Simulation summary

La5Ag3 (space group P4/mmm); r2SCAN meta-GGA; modulus of rigidity: 20 GPa; Young's modulus: 51 GPa
(001) LaAgNb2O7 surface (space group I-4m2); r2SCAN meta-GGA; specific surface energy: 0.49 J m-2
(110) Cu4S3Br surface (space group Pmn21); r2SCAN meta-GGA; electron work function: 5.94 eV
LiCaN (space group Pnma); r2SCAN meta-GGA; net magnetic moment μ: 0.00 μB/atom
(102) MgBeSi2As4 surface (space group I-4); r2SCAN meta-GGA; specific surface energy: 0.81 J m-2
BaPtH6 (space group R-3m); r2SCAN meta-GGA; formation energy from the elements: -0.47 eV atom⁻¹
Al2GeSe (space group I-42d); DD-RSH-CAM with spin-orbit coupling; offset of the lowest direct gap above the band gap calculated with DD-RSH-CAM: 0.12 eV
NaZn2GaTe4 (space group I-42m); r²SCAN+rVV10; theoretical density: 4.96 g/cm3; E_hull (compound itself excluded from the hull): 59 meV atom⁻¹; E_coh: 2.75 eV atom⁻¹
MgCd2Te3 (space group Cc); derived from G₀W₀@HSE06; band gap increase from HSE06 to G0W0: 0.51 eV
MnGa4O8 (space group C2/m); r2SCAN meta-GGA (remark: the magnetic order is undecided); maximum on-site magnetic moment: 2.50 μ_B; volume magnetization μ0M: 0.25 T; FM stabilisation energy against the most favourable competing order: 0.0 meV per magnetic atom
Sb2AsSe2 (space group C2/m); r2SCAN meta-GGA; bulk elastic modulus: 25 GPa
Co3Ga2Sb2 (space group Immm); r2SCAN meta-GGA; theoretical density: 8.67 g/cm3; E_hull (compound itself excluded from the hull): 259 meV atom⁻¹; E_coh: 3.47 eV atom⁻¹; DOS at the Fermi level: 0.38 per eV per atom